First-principles data

According to r2SCAN+rVV10, a (1 0 2) slab of tetragonal Ta₇Hf₇O₁₂H₁₀ [P4̄m2, tetragonal] has a surface formation energy of 2.1 J m-2. At the r²SCAN level, a (1 1 2) slab of tetragonal BaZrO₃ (barium zirconate) [I4/mcm, tetragonal] shows a surface formation energy of 1.3 J m-2. According to r²SCAN, the (021) surface of Li3WO4(OH) [Cc] has a surface formation energy of 0.6 J m-2. According to r2SCAN+rVV10, the (001) surface of VOBr [Pmmn] has a surface formation energy of 0.1 J m-2. At the r²SCAN level, a (1 0 1) slab of monoclinic Hf₂CaO₅ [P2₁/c, monoclinic] shows a surface formation energy of 1.4 J m-2. At the r2SCAN+rVV10 level, a (101̄3) slab of hexagonal TlBiSe₂ (thallium bismuth selenide) [P6₃/mmc, hexagonal] shows a surface formation energy of 0.4 J m-2. At the r²SCAN level, the (21-31) surface of ZrTiMn4 [R3m] shows a surface formation energy of 2.0 J m-2. According to r²SCAN, the (001) surface of K5BaNb6O18 [P4/mmm] has a surface formation energy of 0.8 J m-2.